First-principles data

Q: What does DFT-r2SCAN give for an O atom (neighbours Ga at 1.86 Å (which has 4 O), Ga at 1.87 Å (4 O), Zn at 1.98 Å (4 O); 2.4 Å from the defect) at an O vacancy (charge +2; the missing O was bonded to 2 Ga and 1 Zn; nearest metals Zn at 1.7 Å, Ga at 2.2 Å, Ga at 2.6 Å, Ga at 3.1 Å and Zn at 3.1 Å) in amorphous gallium-zinc oxide (2:1 Ga:Zn) (remark: such values missed their lab check; a learned potential made the glass; includes a lasting rearrangement of the glass)?
A: The quadrupole coupling C_Q of ¹⁷O is 5.63 MHz and the field-gradient asymmetry η is 0.59.

Q: What does DFT-HSE06 give for a substitutional Ga impurity at the Si site next to a Si antisite on the C site in 4H-silicon carbide (in its lowest form at each charge) (remark: the pair may not be bound; not checked against measurements)?
A: The transition level above valence band (0/-1) is 1.49 eV, the pressure coefficient of the transition level's height above the valence band (0/-1) is 8 meV/GPa and the pressure coefficient of the transition level's depth below the conduction band (0/-1) is -6 meV/GPa.

Task: estimate the RPBE//rev-vdW-DF2 result for the reaction Mo(C6H6)2* → Mo(C6H6)* + C6H6* on Si-terminated tetragonal MoSi2(112) precovered with 3.6 N(CH3)2 per nm² (1.65 nm² cell) (remark: the barrier may be too high, as the path starts above the reactants' lowest state; only an estimate, as no saddle converged; the reactant is unbound in this method, so this means little).
Answer: activation barrier from the adsorbed reactant 3.90 eV

Q: What does r²SCAN+rVV10 give for the band of the bend of SH bonded to Mo (one mode per cell) at the reacting site after the step O-MoCl4* + H2S → O-MoCl3(SH)* + HCl (earlier: MoCl5 binds at O-H and loses Cl as HCl) on hydroxylated α-cristobalite SiO2(101) (single silanols, 4.9 OH/nm²) (1.6 nm² cell) (remark: such values missed their lab check in r2SCAN+rVV10; the product may have lower forms)?
A: The harmonic wavenumber is 722 cm-1 and the harmonic wavenumber with D in place of H is 523 cm-1.

Task: estimate the HSE06 on r²SCAN geometries result for a recoiling Si atom in Si2N2O (sinoite structure, axes c < b < a, bonded to 3 N and 1 O, 200-atom cell at 0 K, kicked along [-1 0.3 -0.33], 23° from pointing at a bonded neighbour, on a line that passes 0.6 Å from the O atom 1.5 Å ahead, one trajectory after a recoil of 32.6 eV) (remark: not checked against measurements).
Answer: energy stored in the relaxed damage 7.41 eV

Q: What does ωB97M-V//ωB97X-D3(BJ) give for the gas-phase ligand exchange Ir(EtCp)(CO)2 + AlCl3 → IrCl(CO)2 + Al(EtCp)Cl2 (remark: not checked against measurements)?
A: The transition-state enthalpy at 298 K (relative to the separated reactants, singlet path, step 1 of 2) is 32.4 kJ/mol.

Q: What does rev-vdW-DF2 give for Cl* on F-precovered, Si-terminated tetragonal WSi2(112) (9.6 F/nm²) (1.24 nm² cell) (remark: this method missed its lab check on clean surfaces; the surface itself rearranges; the layer rearranges into a higher form than its reference, and a lower one may exist; may include a further rebuilding of the surface)?
A: The adsorption energy (negative if bound) is -3.36 eV and the change in adsorption energy from the clean surface (positive if weaker) is 0.45 eV.

Q: What does ωB97M-V without VV10//ωB97X-D3(BJ) give for gaseous CoCp(thf) (name: (cyclopentadienyl)(tetrahydrofuran)cobalt)?
A: The dipole moment is 6.68 D.